a-In–Ga–Zn–O with cation ratio In:Ga:Zn = 3:1:2, O atom (bonded to 1 In, 1 Ga and 2 Zn; 3.65 Å from the defect) at interstitial H (charge +1; as a hydroxyl; nearest metals In at 2.6 Å, In at 2.7 Å, In at 2.7 Å, Zn at 2.9 Å and Ga at 3.0 Å) by r²SCAN (remark: not checked against measurements; a learned potential made the glass; the structure isn't a minimum in HSE06; without the cell's charged background, about 0.2 eV higher per unit of positive charge; with the core hole its sign may differ) => initial-state O 1s core-level binding energy shift relative to the O average in the defect-free film 0.20 eV, O 1s binding energy shift in the initial-state approximation, relative to the same atom without the defect -0.20 eV
FeB-type YNi [#62], crystal structure from r²SCAN, cell edges b, c, a in order of increasing length by HSE06 => ρ₀λ product along a (constant mean free path approximation) 13.3 ×10⁻¹⁶ Ω m², (ρ₀λ)_b, constant mean free path 11.5 ×10⁻¹⁶ Ω m², (ρ₀λ)_c, constant mean free path 26.1 ×10⁻¹⁶ Ω m², ρ·λ (constant-MFP model, with ρ taken as 3/Tr σ) 15.0 ×10⁻¹⁶ Ω m²
m-HfO2(-111) with 2.3 terminal and 2.3 bridging OH nm⁻², after Br substitution of 4.6 OH nm⁻², removal of one surface atom as HfBr4(g), 1.31 nm² slab cell by RPBE//r2SCAN+rVV10 (remark: not checked against measurements; an upper bound) => removal energy of the most easily removed site found, with surface species providing any ligands 3.43 eV
P42/nmc tetragonal HfO2, Al on 6.25% of cation sites, compensating O vacancies on 1.56% of O sites, stress-free, Hf30Al2O63 SQS supercell, one configuration by HSE06 (remark: not checked against measurements; the tetragonal cell is distorted, and is tetragonal only on average) => computed E_gap (counting any defect levels) 5.9 eV
hydroxylated bixbyite Y2O3(111), with 3.1 bridging OH per nm², after replacing 2.1 OH per nm² by Cl, 1.94 nm² cell by HSE06//r2SCAN+rVV10 => highest occupied state of the slab's upper half relative to the vacuum level -7.09 eV, LUMO energy of the top half of the slab with respect to the vacuum level -1.66 eV
isolated neutral Hf–Bi atom pair, vs. Ecm, classical scattering on the repulsive part of V(r), lowest state found by scalar-relativistic MP2 (remark: not checked against measurements) => transport cross section at 100 eV 6.04 Å²
InGaZnO4 [P2/m], S on O's site, with its cations ordered, on the O site with 2 Ga + 2 Zn neighbours at a mean 1.99 Å, net spin 1 μB at charge +3 and 0 μB at charge +2, in a metastable form at charge +3 by r²SCAN (remark: one charge is never the lowest (negative U); an unsure charge correction; one charge would lose its carrier to a band; from an extrapolated curve; such barriers missed their lab check, and real ones can be far lower) => Marcus-theory energy barrier to electron capture, initial charge +3 0.97 eV, activation barrier for capture of a hole at charge +2, Marcus model 0.56 eV
amorphous indium-gallium oxide (2:1 In:Ga), O atom (bonded to 1 In and 2 Ga at 1.81 to 2.08 Å), quenched, defect-free, sample ID 1 by HSE06 on r2SCAN geometries (remark: such values missed their lab check; a learned potential made the glass) => NQCC C_Q for ¹⁷O 4.99 MHz
Au2TiAl [#225], at the r2SCAN equilibrium geometry by HSE06 (remark: the lattice has imaginary phonons at 295 K in one or more functionals) => vF (Fermi-surface average) 7.25 ×10⁵ m/s
adsorbed cyclo[C(CH3)(SiH2)CHCHCHCH] on the Si-terminated PtSi(011) surface (axes b < a < c) by optB88-vdW//rev-vdW-DF2 (remark: the same calculation in rev-vdW-DF2 missed its lab check) => formation energy (gas-phase references: CH4, SiH4, H2) 4.25 eV
bare W(110), S atom (bonded to 2 C, and to W of the surface) of intact adsorbed thiophene, coverage 0.88 per nm² by RPBE ΔSCF on r2SCAN+rVV10 geometries (remark: its lab check passed, but had no case like this; at best metastable, as a reacted form is lower) => S 2p3/2 XPS peak position on a Fermi-referenced binding-energy scale calibrated with one measured line 163.31 eV
cubic perovskite SrTiO3, interstitial molybdenum, dopant-favourable growth limit, μ_Mo − μ_Mo(elemental) = 0 eV by r2SCAN with HSE06 band edges (remark: a lower state may be missing; an unsure finite-size correction; not checked against measurements) => formation energy at the VBM for charge state +6 -8.45 eV, formation energy for EF in the middle of the band gap 1.55 eV
a Si dangling bond (backed by three N) near the interface of Si3N4 on the polar faces of GaN, 5.1 Å into the amorphous Si3N4 from interface 2, the N face, (000-1), of GaN against Si3N4, total charge 0, reaction: among the atoms of Si-H + NH3, a step that breaks Si-H, Si-H and N-H and forms Si-H, Si-H and H-N by r²SCAN (remark: one path at one site in one model; not checked against measurements) => ΔE_rxn 0.00 eV
La5Ni2Al3 [#63], crystal structure from r²SCAN, cell edges b, c, a in order of increasing length by r²SCAN => G/A (ballistic) across (001) 0.297 ×10¹⁵ S/m², G/A (ballistic) across (100) 0.254 ×10¹⁵ S/m², G/A (ballistic) across (010) 0.232 ×10¹⁵ S/m², G/A (ballistic) across (110) 0.240 ×10¹⁵ S/m², G/A (ballistic) across (101) 0.289 ×10¹⁵ S/m², G/A (ballistic) across (011) 0.252 ×10¹⁵ S/m²
isolated neutral Cs–W atom pair, collision: head-on, energy: CM frame, electronic state: lowest found by scalar-relativistic ωB97M-V (remark: not checked against measurements) => distance of closest approach r0 at E = 300 eV 1.017 angstrom, distance of closest approach r0 at E = 1000 eV 0.758 angstrom, distance of closest approach r0 at E = 3000 eV 0.558 angstrom
ZrO2 [Pca21], interstitial P by HSE06 (remark: a lower state may be missing; the host's gap may be too narrow; this method missed its lab check) => (1+/3+) level relative to the valence band maximum 3.64 eV, (1+/3+) level's depth below the conduction band minimum 1.89 eV
wurtzite Al0.67Sc0.33N with 8.33% La on the cation sublattice, ε = +3% (biaxial), (0001) film, Al28Sc16La4N48 SQS supercell, collective wurtzite-to-wurtzite inversion via the layered-hexagonal geometry by PBEsol (remark: not checked against measurements) => energy barrier for polarization reversal 112.8 meV per formula unit, relative energy of the reversed state (initial state = 0, dopants not redistributed) 11.2 meV per formula unit, half of the polarisation reversal 2P_s along the c-axis 81.1 μC/cm²
isolated neutral Y–Lu atom pair, collision: head-on, energy: CM frame, electronic state: lowest found by scalar-relativistic LDA (remark: not checked against measurements) => distance of closest approach r0 at E = 1 eV 2.016 angstrom, distance of closest approach r0 at E = 3 eV 1.893 angstrom, distance of closest approach r0 at E = 10 eV 1.684 angstrom, distance of closest approach r0 at E = 30 eV 1.443 angstrom, distance of closest approach r0 at E = 100 eV 1.168 angstrom, distance of closest approach r0 at E = 300 eV 0.928 angstrom
SiO2(101) surface (α-cristobalite) bearing 4.9 OH/nm² as single silanols, reaction O-WF5* + H2O2 → O-WF4(OOH)* + HF (co-reactant's ligand exchange; following O-H* + WF6 → O-WF5* + HF; the grafted W is bonded to one O of the surface), in-plane supercell area 1.63 nm² by r2SCAN+rVV10 => lower bound on the imaginary frequency of the transition state 100 cm-1
tetragonal HfO2:La,Ta (P42/nmc, 3.12% La and 3.12% Ta relative to all cations), stress-free, Hf30LaTaO64 SQS supercell, one configuration by PBEsol (remark: not checked against measurements; the tetragonal cell is distorted, and is tetragonal only on average) => average high-frequency dielectric constant ε∞ 5.18
an intermediate of the gas-phase ligand exchange MoO2F2 + BH3 → MoH(O)2F + BH2F, singlet, whose only reacting bonds are the old Mo-F and the new Mo-H, off the path by r2SCAN-D4//ωB97X-D3(BJ) (remark: not checked against measurements) => 298 K enthalpy referenced to the isolated reactants -89.6 kJ mol⁻¹
the gas-phase dissociative ionization e⁻ + OsMe4 → OsMe3 + CH3⁺ + 2 e⁻ by ωB97M-V//ωB97X-D3(BJ) (remark: not checked against measurements) => thermodynamic energy threshold E_thr at 0 K 12.65 eV
β1-Mg3In, at the r2SCAN equilibrium geometry by r²SCAN => vF (Fermi-surface average) 9.59 ×10⁵ m/s
Si(001)-(2×1) slab with the remaining surface sites passivated by hydrogen, gain peak (mostly the O-H stretch of OH bonded to Ge) in the infrared difference spectrum (after less before, reacting groups only, field normal to the surface, 20 cm-1 line width) of the step H2O(g) → OH* + H* (at the two atoms of one dimer (bare Ge and bare Ge)), 2.4 nm² per periodic cell by r2SCAN+rVV10 (remark: not checked against measurements; this method's intensities are noisy on Si and Ge, and weak ones by twofold or more; the product may have lower forms) => IR intensity gain per cell, expressed as a single line of equal peak height 14 km/mol